Simulation summary

Crystal, Space group, Method, Heat of formation [eV per atom]
Cd3ZnSSe3, P3m1, WC, -0.57